Computed values

Compound	Case	Method	Remark	Result
α-PbO2-type TiO2 with 1 Te for Ti in 16 formula units	stress-free	DFT (LDA)	the same calculation in r2SCAN+rVV10 missed its lab check; these methods wrongly put other TiO2 phases below rutile; the α-PbO2-type cell's phonons weren't tested	energy relative to rutile -28.5 meV per formula unit
surface reaction C2H5(ads) + O(ads) → C2H4(ads) + OH(ads) on Rh(111)	-	harmonic transition-state theory on r²SCAN+rVV10//rev-vdW-DF2	the same calculation in rev-vdW-DF2 missed its lab check on barriers; the slab's lower magnetic state isn't used	log10 of the forward rate constant in site⁻¹ s⁻¹ at 200 °C and unit coverages 2.8; log10 of the forward rate constant in site⁻¹ s⁻¹ at 300 °C and unit coverages 4.5; log10 of the forward rate constant in site⁻¹ s⁻¹ at 400 °C and unit coverages 5.7; lg(k_rev/s⁻¹) at 300 °C, site-normalised, unit coverages 2.9
gas-phase reaction TiCl3(NHEt) → TiHCl3 + HN=CHMe	-	ωB97M(2)//PBE0-D3(BJ)	not checked against measurements; the saddle lies below the separated products	one-step activation enthalpy at 298 K 189.3 kJ mol⁻¹
PH3 on H-precovered Ru(0001) at one monolayer, H in fcc hollows	adsorbed as the whole molecule, 0.99 per square nanometre	r²SCAN+rVV10	not checked against measurements	adsorption energy (negative if bound) -0.64 eV